Simulation summary

## NdAu2In4 in Pnma
r2SCAN results
states at Fermi level with spin-orbit coupling: 0.28 per eV per atom

## CaPt5Si3 in Cmcm
r2SCAN results
states at Fermi level with spin-orbit coupling: 0.33 per eV per atom
cohesive energy with spin-orbit coupling: 5.46 eV/atom

## Hf2TaRu5B2 in P4/mbm
r2SCAN results
states at Fermi level with spin-orbit coupling: 0.29 per eV per atom
cohesive energy with spin-orbit coupling: 7.00 eV/atom

## NaAmO2 in I41/amd
r2SCAN results
states at Fermi level with spin-orbit coupling: 0.58 per eV per atom